Q: What does HSE06 ΔSCF on r2SCAN+rVV10 geometries give for a surface Al atom (bonded to 3 O, and to O of the adsorbate; 0.6 Å below the adsorbate-free surface's top heavy atom) beside reacted H2O (split into OH (on Al) and H (on O)) on bare amorphous Al2O3 (coverage 0.90 per nm²) (remark: one small patch, and a learned potential made the glass; its calibration, in a metal, may not carry over; other products may be lower)?
A: The EB(Al 2p3/2) (adsorbate-free surface E_vac = 0, calibrated to one experimental line) is 80.13 eV.